PBEsol gives MgZn2O3 (space group P63mc) (remark: doubtful: it includes the strain energy of another functional's geometry) an E_rel (reference: P3m1 ordering, 33% unlike pairs) of 0.286 meV atom⁻¹.

r2SCAN predicts that AlGaN₂ (space group P3m1) (P3m1 order with 17% unlike pairs) (remark: doubtful: it includes the strain energy of another functional's geometry) has an E_rel (reference: P3m1 ordering, 33% unlike pairs) of 0.113 meV atom⁻¹.

rSCAN gives MgCd2Se3 (space group P63mc) (remark: doubtful: it includes the strain energy of another functional's geometry) an E_rel (reference: P3m1 ordering, 33% unlike pairs) of 0.134 meV atom⁻¹.

PET-MAD-S 1.6 (machine-learned potential) gives Ga2PAs (space group P3m1) (P3m1 order with 17% unlike pairs) an E_rel (reference: P3m1 ordering, 33% unlike pairs) of -1.133 meV atom⁻¹.

MACE-MPA-0 (machine-learned potential) predicts that Cd₂SSe (space group P3m1) (P3m1 order with 17% unlike pairs) has an E_rel (reference: P3m1 ordering, 33% unlike pairs) of -0.655 meV atom⁻¹.

LAK gives MgZnO2 (space group P3m1) (P3m1 order with 50% unlike pairs) (remark: doubtful: it includes the strain energy of another functional's geometry) an E_rel (reference: P3m1 ordering, 33% unlike pairs) of -1.688 meV atom⁻¹.

r2SCAN predicts that Zn3S2Se (space group P3m1) (P3m1 order with 17% unlike pairs) has an E_rel (reference: P3m1 ordering, 33% unlike pairs) of -0.204 meV atom⁻¹.

PBE predicts that AlAs₂Ga (space group P3m1) (P3m1 order with 50% unlike pairs) has an E_rel (reference: P3m1 ordering, 33% unlike pairs) of 0.630 meV atom⁻¹.